Calculations on a Ga atom (bonded to 4 O; 3.63 Å from the defect) at interstitial H (charge +1; as a hydroxyl; nearest metals Zn at 2.5 Å, In at 2.6 Å, Ga at 3.0 Å, In at 3.0 Å and In at 3.2 Å) in amorphous InGaZnO4 with LAK on r²SCAN geometries (remark: such values missed their lab check; a learned potential made the glass; includes a lasting rearrangement of the glass) yield a quadrupole coupling C_Q of ⁷¹Ga of -20.6 MHz.
Calculations on C2/m β-Ga2O3 with 1.67% Hf substitution on the Ga sublattice (6.3×10²⁰ dopants/cm³) (ordered array of neutral impurities, 6 nearest-neighbor O, pure host's r2SCAN lattice, spin-orbit coupling neglected) with LAK on r²SCAN geometries (remark: not checked against measurements) yield a Fermi level above the conduction band edge (undoped host with as many electrons in rigid bands) of 0.820 eV and a density of states at the Fermi level (undoped host with as many electrons in rigid bands) of 1.4e+21 per eV per cm³.
Calculations on the mean line of the regular N atoms inside the electrode in a stack of a-HfO2/a-SiO2 capacitor with TiN(001) top and bottom electrodes and an extra 1.7 O atoms per nm² with PBEsol ΔSCF on r²SCAN geometries (remark: one small model of the interface) yield a core-level N 1s binding energy (from the Fermi level, calibrated to one measured line) of 397.40 eV.
With r²SCAN+rVV10, we obtain for the reaction B-O + H2O → B-OH + H-O of one molecule with one B-O bond in borosilicate glass with four B to 15 Si (modelled as Si30B8O72) (at one 1.37 Å bond picked as typical, with the attacked B bonded to 3 O, and the leaving O to 1 B and 1 Si at an angle of 130° to the bond) (remark: the glass is a bond-switching model) a zero-point correction to the transition-state energy (relative to the free gas and the empty glass) of 0.00 eV and a zero-point correction to the reaction energy (from the free gas and the empty glass) of 0.12 eV.